Calculated properties

crystal  system  method  remark  isotropic component of the ⁴⁵Sc hyperfine interaction [MHz]  axial ⁴⁵Sc HFC parameter b (A∥ = A_iso + 2b) [MHz]
bixbyite diindium trioxide  scandium incorporated on the indium sublattice (Sc(In)), charge +1, spin 1/2, on the In site with 6 O at a mean 2.19 Å, about C1 symmetry, nucleus: Sc with 6 O at 2.06 to 2.21 Å, part of the defect, 2.19 Å from the atom with the most spin  r2SCAN on HSE06 geometries  transition-metal guests' couplings missed their lab check  -16.5  -0.28